First-principles data

low-density a-InGaZnO₄ (ρ = 5.24 g/cm³), O atom (neighbours Zn at 1.96 Å (which has 4 O), Ga at 1.97 Å (4 O), Zn at 2.12 Å (3 O), In at 2.32 Å (4 O); 3.11 Å from the defect) at an O vacancy (charge +1; the missing O was bonded to 1 In and 3 Zn; nearest metals In at 1.9 Å, Zn at 2.3 Å, Zn at 2.3 Å, Zn at 2.5 Å and Ga at 3.8 Å); r2SCAN meta-GGA (remark: not checked against measurements; a learned potential made the glass; this form is never the stable one in HSE06); one-third of the trace of the ¹⁷O hyperfine tensor -121 MHz; oxygen-17 principal hyperfine parameter A of smallest magnitude -106 MHz; ¹⁷O hyperfine coupling Ayy (intermediate-magnitude principal value) -106 MHz; largest-magnitude ¹⁷O A-tensor principal component -151 MHz